Computed values

compound  space group  system  functional  defect formation energy [eV]
CaFeF5  P2_1/c, #14  neutral V_Ca defect, Ca-rich  r2SCAN+U  13.64